According to r2SCAN+U, GaMo3O6 (space group Ia-3) has a bulk modulus of 185 GPa.